Computed values

| compound | symmetry | system | theory | result |
|---|---|---|---|---|
| Co2BeZn | P4/mmm | no spin | DFT-r2SCAN | density 8.01 g/cm3; E_coh per atom 3.65 eV atom⁻¹; DOS at EF 1.351 per eV per atom |
| ReNiSiP | P63mc, hexagonal | - | DFT-r2SCAN | shear modulus 87 GPa; elastic modulus (E) 229 GPa |